Computed values

PBEsol with a finer k-mesh on r²SCAN+rVV10 geometries gives a shorted capacitor of polar (Pca21) Hf0.5Zr0.5O2 (001) between RuAl(110) electrodes (8 cation planes thick, ordered alloy, CsCl-type RuAl strained to fit the film, abrupt single-domain model, polarization counted from cubic fluorite, with 1 O removed for each outermost cation at its top interface, polarized away from the top interface) (remark: not checked against measurements; includes any change in the interface's reconstruction) an uncorrected energy cost of removing oxygen from the stoichiometric interface, with O₂ at 0 K as reference of 3.62 eV per O removed.
RPBE on r²SCAN+rVV10 geometries gives a ferroelectric Pca2_1 Hf₀.₅Zr₀.₅O₂(001) film sandwiched between O-terminated IrO₂(100) electrodes under short-circuit conditions (8 cation planes thick, ordered alloy, rutile IrO2 strained to fit the film, abrupt single-domain model, polarization counted from cubic fluorite, with 1 O removed for each outermost cation at its top interface, polarized away from the top interface) (remark: not checked against measurements; an electrode reconstructed; the reference film became distorted at an interface; includes any change in the interface's reconstruction) an uncorrected energy cost of removing oxygen from the stoichiometric interface, with O₂ at 0 K as reference of 2.42 eV per O removed.